{"compound": "HoMoB4", "space_group": "#55", "method": "r2SCAN", "max. phonon frequency [cm⁻¹]": 897, "centroid of the phonon DOS [cm⁻¹]": 473, "θD (from mean phonon frequency) [K]": 907, "maximum phonon gap width Δω_max [cm⁻¹]": 56, "zero-point energy (ZPE) [meV/atom]": 87.9, "constant-volume specific heat capacity at 298 K [J g⁻¹ K⁻¹]": 0.320}
{"compound": "Heusler Co2MnSn", "method": "r2SCAN", "max. phonon frequency [cm⁻¹]": 273, "centroid of the phonon DOS [cm⁻¹]": 196, "θD (from mean phonon frequency) [K]": 376, "maximum phonon gap width Δω_max [cm⁻¹]": 0, "zero-point energy (ZPE) [meV/atom]": 36.5, "constant-volume specific heat capacity at 298 K [J g⁻¹ K⁻¹]": 0.316}
{"compound": "ZrTiN", "space_group": "#59", "method": "r2SCAN", "max. phonon frequency [cm⁻¹]": 626, "centroid of the phonon DOS [cm⁻¹]": 315, "θD (from mean phonon frequency) [K]": 603, "maximum phonon gap width Δω_max [cm⁻¹]": 90, "zero-point energy (ZPE) [meV/atom]": 58.5, "constant-volume specific heat capacity at 298 K [J g⁻¹ K⁻¹]": 0.394}
{"compound": "Ge2WF8", "space_group": "#2", "method": "r²SCAN+U+rVV10", "max. phonon frequency [cm⁻¹]": 645, "ωLO,max at Γ [cm⁻¹]": 640, "centroid of the phonon DOS [cm⁻¹]": 253, "θD (from mean phonon frequency) [K]": 485, "maximum phonon gap width Δω_max [cm⁻¹]": 53, "zero-point energy (ZPE) [meV/atom]": 47.0}
{"compound": "BaRuTeO6", "space_group": "#149", "method": "r2SCAN", "max. phonon frequency [cm⁻¹]": 697, "ωLO,max at Γ [cm⁻¹]": 691, "centroid of the phonon DOS [cm⁻¹]": 356, "θD (from mean phonon frequency) [K]": 683, "maximum phonon gap width Δω_max [cm⁻¹]": 49, "zero-point energy (ZPE) [meV/atom]": 66.2}
{"compound": "ordered W0.75Mo0.25Te1.5Se0.5", "space_group": "#187", "method": "r²SCAN+rVV10", "max. phonon frequency [cm⁻¹]": 295, "centroid of the phonon DOS [cm⁻¹]": 158, "θD (from mean phonon frequency) [K]": 304, "maximum phonon gap width Δω_max [cm⁻¹]": 0, "zero-point energy (ZPE) [meV/atom]": 29.5, "constant-volume specific heat capacity at 298 K [J g⁻¹ K⁻¹]": 0.180}
{"compound": "Ga2SeS2", "space_group": "#44", "method": "r2SCAN", "max. phonon frequency [cm⁻¹]": 380, "ωLO,max at Γ [cm⁻¹]": 380, "centroid of the phonon DOS [cm⁻¹]": 206, "θD (from mean phonon frequency) [K]": 395, "maximum phonon gap width Δω_max [cm⁻¹]": 38, "zero-point energy (ZPE) [meV/atom]": 38.2}
{"compound": "NdVO3", "space_group": "#2", "method": "r²SCAN+U", "max. phonon frequency [cm⁻¹]": 685, "centroid of the phonon DOS [cm⁻¹]": 338, "θD (from mean phonon frequency) [K]": 649, "maximum phonon gap width Δω_max [cm⁻¹]": 88, "zero-point energy (ZPE) [meV/atom]": 62.9, "constant-volume specific heat capacity at 298 K [J g⁻¹ K⁻¹]": 0.403}